Computed values

crystal	space group	functional	net magnetic moment [μB per atom]
Ir3FeZr4	I4/mmm, #139	optB88-vdW	0.20